Simulation summary

rhombohedral Ti3Mo3PtAl in R3 | r2SCAN+D3(BJ) | mean atomic volume 15.3 Å^3/atom